First-principles data

hcp iron (P63/mmc, no. 194), substitutional Sc atom (Sc_Fe), 1-in-36 replacement
functional: DFT (r2SCAN)
density of electronic states g(E) within roughly 0.4 eV on either side of the Fermi level: 0.976 states/eV per atom
spin polarization ratio near the Fermi energy: -69.95 %
net spin magnetisation per cell: 96.29 Bohr magnetons
maximum atom-resolved spin moment: 2.913 Bohr magnetons

monoclinic gallium(III) sulfide, As replacing S (As_S) (site 1 of 3), 1-in-24 replacement
functional: r²SCAN+D4
calculated largest gap near EF: 1.627 eV
calculated E_LUMO − E_HOMO: 0.425 eV
observed: undoped Ga2S3 (Cc): band gap 3.4 eV

CaCu4Zn2 (I4/mmm, no. 139)
functional: PET-OMAD-S (machine-learned potential)
cell volume per atom: 14.2 Å³ per atom

MgPb2Sn2Se5 (Imm2, no. 44)
functional: LAK
remark: doubtful: it includes the strain energy of another functional's geometry
formation energy per atom: -0.62 eV/atom

ordered MoS0.5SeTe0.5 (P3m1, no. 156)
functional: rev-vdW-DF2
calculated largest gap near EF: 0.575 eV
calculated E_LUMO − E_HOMO: 0.575 eV

Ni3AgCu4 (Pmm2, no. 25)
functional: optPBE-vdW
total magnetic moment per atom: 0.04 Bohr magnetons per atom

VAu (P4/nmm), neutral Au vacancy, 32-atom cell
functional: DFT (r2SCAN)
density of electronic states g(E) within roughly 0.4 eV on either side of the Fermi level: 1.052 states/eV per atom

HfNiCuIn (P-3m1), neutral Hf-on-Cu antisite, 32-atom cell
functional: WC
density of electronic states g(E) within roughly 0.4 eV on either side of the Fermi level: 0.572 states/eV per atom

Cu2InSe2S (Cc, no. 9)
functional: PET-OMat-S (machine-learned potential)
Hill-averaged shear modulus GH: 18.51 GPa
modulus of elasticity (Hill average): 50.46 GPa
Poisson's ratio (Hill): 0.363
aggregate compressional wave velocity VP: 4.020 km/s
transverse sound velocity vt of the polycrystalline aggregate: 1.864 km/s
Debye temperature from elastic constants: 221.6 K

TiNb4 (C2/m, no. 12), (0 0 1) surface plane, 8.3-Å-thick slab
functional: DFT (PBEsol)
E_surf: 2.69 J m⁻²

Sr2Mg6Sn3 (P-62m)
functional: DFT (r2SCAN)
cell volume per atom: 28.2 Å³ per atom

Ti2NbSi6 (C222, no. 21), (0 0 1) surface plane, 6.6-Å-thick slab
functional: hybrid DFT (HSE06)
remark: doubtful: it includes the strain energy of another functional's geometry
E_surf: 2.28 J m⁻²

AgZnInSe3 (Cm, no. 8), Tl replacing In (Tl_In), 1-in-6 replacement
functional: hybrid DFT (HSE06)
calculated largest gap near EF: 0.791 eV
calculated E_LUMO − E_HOMO: 0.791 eV

orthorhombic barium disilicide, Re replacing Si (Re_Si) (site 2 of 3), 1-in-16 replacement
functional: DFT (r2SCAN)
a-axis lattice constant: 8.862 Å
lattice constant b: 6.808 Å
c-axis length: 11.64 Å
average bond length at the dopant site (3 nearest neighbors): 2.555 Å
lattice volume change on a per-atom basis: -0.983 %

Au4Cu5Zn (C2/m, no. 12), (0 1 0) surface plane, 5.8-Å-thick slab
functional: hybrid DFT (HSE06)
calculated Eg: 0.00 eV

ordered In0.25Ga0.5Al0.25Sb (I-42m, no. 121), neutral In-on-Al antisite (In_Al), simulation box of 32 atoms
functional: DFT (r2SCAN)
average outward displacement of the defect's nearest neighbors: 0.117 Å
largest displacement of a host atom: 0.117 Å